When ordered Sc$_{0.4}$In$_{0.4}$Al$_{0.2}$N [R3m] is calculated with LAK (remark: doubtful: it includes the strain energy of another functional's geometry), the formation enthalpy is -1.00 eV/atom.
We ran PET-MAD-S 1.6 (machine-learned potential) on AlN$_5$Y$_4$ [R$\bar{3}$m] and found that its formation enthalpy is -1.76 eV/atom.
We ran PET-OMat-S (machine-learned potential) on Li$_5$P$_3$Zr [C2/c] and found that its formation enthalpy is -0.82 eV/atom.
We ran PBE on O$_4$PtRu [Cmmm] (remark: doubtful: it includes the strain energy of another functional's geometry) and found that its formation enthalpy is -0.70 eV/atom.
When N$_3$Ta$_2$Zr [P$\bar{6}$m2] is calculated with PBE, the formation enthalpy is -1.03 eV/atom.
When ordered Mg$_{0.125}$Zn$_{0.875}$Te [Pm] is calculated with PBE+D3(BJ) (remark: doubtful: it includes the strain energy of another functional's geometry), the formation enthalpy is -0.43 eV/atom.
We ran LDA on ordered In$_{0.5}$Ga$_{0.5}$Te [I222] (remark: doubtful: it includes the strain energy of another functional's geometry) and found that its formation enthalpy is -0.20 eV/atom.
When Au$_3$InO$_2$ [Pmma] is calculated with PBEsol+D3(BJ) (remark: doubtful: it includes the strain energy of another functional's geometry), the formation enthalpy is 0.01 eV/atom.
When Cr$_2$O$_5$Zr [Cmcm] is calculated with PBE+U, the formation enthalpy is -2.88 eV/atom.
When ScBi₂AlO₆ [Imm2, #44] is calculated with MACE-MPA-0 (machine-learned potential), the formation enthalpy is -2.26 eV/atom.
We ran LDA on In2GaPSb2 [Imm2] (remark: doubtful: it includes the strain energy of another functional's geometry) and found that its formation enthalpy is -0.10 eV/atom.
We ran PBE on TaSi3C2Ge2 [Pm] and found that its formation enthalpy is 0.10 eV/atom.
We ran PBE+U on Eu$_2$Ga$_6$Ni$_9$Y [P6/mmm] and found that its formation enthalpy is -0.45 eV/atom.
We ran PBEsol on Al$_2$O$_6$SrZr [P4/mmm] and found that its formation enthalpy is -3.04 eV/atom.
We ran PBE on Co$_2$HgY$_2$ [P4/mbm] and found that its formation enthalpy is -0.25 eV/atom.
When CGe$_8$Sn$_3$ [Pm] is calculated with LDA, the formation enthalpy is 0.25 eV/atom.
We ran PBE+U on Mn2SeO6 [P42/mnm] and found that its formation enthalpy is -1.52 eV/atom.
We ran SCAN on Co$_2$NiRu [P4/mmm] (remark: doubtful: it includes the strain energy of another functional's geometry) and found that its formation enthalpy is 0.09 eV/atom.
When InB2N2As [Cm] is calculated with PBEsol, the formation enthalpy is -0.06 eV/atom.
When Mg$_2$S$_5$SeZn$_4$ [P3m1] is calculated with MACE-MPA-0 (machine-learned potential), the formation enthalpy is -0.97 eV/atom.
We ran PET-OMat-S+D3(BJ) (machine-learned potential) on S$_4$SnZr [P3m1] and found that its formation enthalpy is -1.11 eV/atom.
When HfN$_2$OZr [Cm] is calculated with LDA (remark: doubtful: it includes the strain energy of another functional's geometry), the formation enthalpy is -2.72 eV/atom.
When ordered Hf$_{0.5}$Zr$_{0.5}$N [P4/mmm] is calculated with r2SCAN, the formation enthalpy is -1.98 eV/atom.
We ran r2SCAN on SnSiO4 [Pc] and found that its formation enthalpy is -2.25 eV/atom.
When ordered Mg$_{0.5}$Zn$_{0.5}$O [P3m1] is calculated with revPBE, the formation enthalpy is -1.98 eV/atom.
We ran MACE-MPA-0+D3(BJ) (machine-learned potential) on ordered InP$_{0.875}$As$_{0.125}$ [Cm] and found that its formation enthalpy is -0.18 eV/atom.
When ordered In$_{0.5}$Ga$_{0.5}$Sb [Ima2] is calculated with PBE (remark: doubtful: it includes the strain energy of another functional's geometry), the formation enthalpy is -0.11 eV/atom.
We ran SevenNet-l3i5+D3(BJ) (machine-learned potential) on ordered In$_{0.2}$Ga$_{0.6}$Al$_{0.2}$N [Cm] and found that its formation enthalpy is -0.65 eV/atom.
When ordered Zr$_{0.5}$Ti$_{0.5}$Cu [P4mm] is calculated with PBE (remark: doubtful: it includes the strain energy of another functional's geometry), the formation enthalpy is -0.08 eV/atom.
When cubic perovskite strontium stannate is calculated with PBEsol, the formation enthalpy is -2.29 eV/atom.
When Cd4SnSiO8 [F-43m] is calculated with SevenNet-0+D3(BJ) (machine-learned potential), the formation enthalpy is -1.55 eV/atom.
When CaHfPd$_{10}$ [P6/mmm] is calculated with PET-OMat-S (machine-learned potential), the formation enthalpy is -0.30 eV/atom.